DFT results

NiCO5 (P1), neutral O interstitial, 35-atom supercell | DD-r²SCANH (remark: doubtful: a missing or small moment may come from starting with too little spin, or none) | calculated maximum gap around the Fermi energy: 2.119 eV | calculated occupied-unoccupied gap: 2.119 eV | M_tot per cell: 10 Bohr magnetons